Al at the Mo(110)/α-quartz SiO₂(0001) coincidence interface with O-terminated SiO₂, most favorable segregation site, 1 solute per 1.19 nm², supercell with 17:6 surface cells, rotation angle 4.7°, in-plane strains in SiO₂ of -0.9% and -4.3% by r2SCAN (remark: an idealized interface, with no sites tried inside the SiO2; the partner has distorted) → shortest Al-O distance from the solute 1.84 Å, Bader charge of the Al solute 1.50 e, Voronoi volume of the Al solute 14.6 Å³